An I<sub>Te</sub> center in Sc<sub>7</sub>Te (Cmcm) (sublattice concentration 1/4) was studied in HSE06 (remark: doubtful: it includes the strain energy of another functional's geometry), where its substitution energy equals 1.27 eV.
Within HSE06, AlLa<sub>2</sub>Si(010) surface (Amm2) (4.5 Å thick layer) (remark: doubtful: it includes the strain energy of another functional's geometry) is found to have a surface energy of 1.11 J/m².
Within LDA, a Ni<sub>Cr</sub> center (next to 8 Cr) in Cr<sub>5</sub>V<sub>3</sub> (Im-3m) (sublattice concentration 1/20) (remark: doubtful: it includes the strain energy of another functional's geometry) is found to have a substitution energy of 0.62 eV.
The (100) surface plane of Al<sub>2</sub>O<sub>3</sub> (alumina) (Cmc2<sub>1</sub>) (19.4 Å thick layer) was studied in r2SCAN, where its surface energy equals 1.99 J/m². In experiments on Al2O3 (phase not stated), the mean surface energy is 0.905 J/m² (polycrystal).
The (10-10) surface of UIrAl (P-62m) (11.8 Å film) was studied in PBEsol, where its net moment equals 0.62 μB per atom.
A Sb<sub>Sn</sub> center (site 3 of 3) in Sn<sub>4</sub>Pd (C2/m) (sublattice concentration 1/24) was studied in optB88-vdW (remark: doubtful: it includes the strain energy of another functional's geometry), where its substitution energy equals 0.22 eV.
HgIn4Sb4Te (Cm) was studied in PBEsol, where its volume equals 34.8 Å³ per atom.
A S<sub>As</sub> center (next to 4 In) in GaIn<sub>7</sub>P<sub>4</sub>As<sub>4</sub> (Pmm2) (sublattice concentration 1/8) was studied in AM05 (remark: doubtful: it includes the strain energy of another functional's geometry), where its substitution energy equals -0.25 eV.
Sc2IrPt (P4/mmm) was studied in MACE-MPA-0 (machine-learned potential), where its shear modulus (Hill average) equals 47.70 GPa, its Young's modulus (Hill average) equals 129.6 GPa, its elastic constant C11 equals 192.4 GPa, its elastic constant C12 equals 129.2 GPa, its elastic constant C13 equals 136.9 GPa and its elastic constant C33 equals 178.6 GPa.
A neutral As vacancy (site 2 of 3) in In6NAs5 (Cm) (36-atom cell, from the pure elements) was studied in r2SCAN, where its defect formation energy equals 2.24 eV.
Within PBEsol, Ta substituting for Ti (14-fold site) in Ti6Ga2C (P-62m) (1 in 18) is found to have a density of states within about 0.4 eV of the Fermi level of 0.866 states/eV per atom.
Ge substituting for Al (site 4 of 6) in Al6P3AsSb2 (P3m1) (1 in 18) was studied in r2SCAN, where its lattice constant a equals 4.046 Å, its lattice constant c equals 20.09 Å, its mean distance from the doped site to its 4 nearest neighbours equals 2.576 Å and its change in volume per atom equals 0.224 %.
Within PET-MAD-S 1.6 (machine-learned potential), chalcopyrite TlAgS<sub>2</sub> is found to have an energy of formation of -0.26 eV per atom.
Within r2SCAN, Cu<sub>5</sub>AgNi<sub>2</sub> (Pmm2) is found to have a lattice constant a of 2.599 Å, a lattice constant b of 3.489 Å, a lattice constant c of 10.49 Å, a density of 9.482 g/cm³, a mean distance to the nearest neighbour of 2.496 Å and a shortest distance between two atoms of 2.464 Å.
Within PBEsol, BiLaO<sub>3</sub>(010) surface (P2<sub>1</sub>/c) (9.5 Å thick layer) is found to have an ionization potential of 4.83 eV.
Within PBEsol, AlFeCrW (F-43m) is found to have a lattice constant a of 5.862 Å, a density of 10.51 g/cm³, a mean distance to the nearest neighbour of 2.539 Å and a shortest distance between two atoms of 2.539 Å.
Within PBEsol, the (11-20) surface of Ta2V2CN3 (P3m1) (6.2 Å film) is found to have a theoretical band gap of 0.00 eV.
Within HISS, an In<sub>Tl</sub> center in TlKSe<sub>2</sub> (I4/mcm) (sublattice concentration 1/8) is found to have a theoretical widest gap near the Fermi level of 2.374 eV and a theoretical gap between filled and empty levels of 2.374 eV.
Ga<sub>2</sub>Cu<sub>3</sub>Sc (P6<sub>3</sub>/mmc) was studied in SOGGA, where its density of states within about 0.4 eV of the Fermi level equals 0.362 states/eV per atom.
Within r2SCAN+rVV10, the (100) surface of NaAlI4 (I-4) (17.8 Å film) is found to have an ionization potential of 6.80 eV.
Bi<sub>3</sub>In<sub>2</sub>Ca<sub>2</sub>(110) surface (C2/m) (8.7 Å thick layer) was studied in r2SCAN+D3(BJ)+SOC, where its density of states within about 0.2 eV of the Fermi level equals 0.527 states/eV per atom.
Within rMS-RPBEl, N substituting for O (2-fold site) in NaInGe2O6 (C2/c) (1 in 24) (remark: doubtful: it includes the strain energy of another functional's geometry) is found to have a substitution energy of 4.46 eV.
A Zr<sub>Sc</sub> center (site 1 of 3) in Sc<sub>2</sub>S<sub>3</sub> (scandium(III) sulfide) (R-3) (sublattice concentration 1/12) was studied in PBEsol (remark: doubtful), where its substitution energy equals 1.00 eV.
WNb<sub>3</sub>C<sub>4</sub>(11-20) surface (R-3m) (4.7 Å thick layer) was studied in HSE06, where its density of states within about 0.2 eV of the Fermi level equals 0.413 states/eV per atom.